Computed values

bare TiN(100), one impact of a neutral 5 eV O atom, incident along the normal, aimed at a point 0.1 Å from the highest Ti atom, on a line that passes 0.10 Å from Ti 0.2 Å below the top and 0.10 Å from N 2.2 Å below the top, slab at 0 K; r2SCAN molecular dynamics (remark: one trajectory, not a mean); maximum depth d_max of O below the topmost host atom (negative above it) -1.18 Å; minimum over time of the distance from the projectile to the nearest N atom 2.46 Å; minimum over time of the distance from the projectile to the nearest Ti atom 1.20 Å